Computed values

ordered InP0.4Sb0.6 [Cm], In-site Sn (site 3 of 5), 1 in every 15 substituted | HSE06 hybrid DFT (remark: doubtful) | M_tot per cell: 0.000 Bohr magnetons | largest local magnetic moment (spin contribution): 0.000 Bohr magnetons